Computed values

## B4 zinc monoxide, Zn vacancy, charge +1, spin 3/2, about C3v symmetry, nucleus: Zn with 4 O at 1.96 to 1.98 Å, 3.58 Å from the atom with the most spin, mean of 3 alike
HSE06 results
⁶⁷Zn quadrupolar coupling constant C_Q: -1.83 MHz
quadrupolar asymmetry parameter η_Q: 0.46
∫(ρ↑ − ρ↓) dV over the atom's Voronoi cell: -0.001 electrons
spin-up minus spin-down p occupation in the atom's PAW sphere: -0.001 electrons
d-orbital spin population in the atom's PAW sphere: 0.001 electrons